DFT results

compound; space group; method; bulk modulus K [GPa]
Sc4AuCu2Ga; R-3m; HSE06; 95